{"compound": "a free-standing (001) film of 6 cation layers cut from polar orthorhombic (Pca21) HfO2", "system": "polar axis c, in-plane lattice relaxed, with areas as cut, bare, faces named by its polarization as cut", "method": "one-shot HSE06 on r2SCAN+rVV10 orbitals and geometries", "remark": "not checked against measurements; the film left that phase as it relaxed, and what it became depends on the search", "surface excess energy per unit area relative to the parent crystal, averaged over both sides [J/m²]": 1.147, "E_rel (reference: bulk monoclinic P21/c) [meV per cation]": 384.6}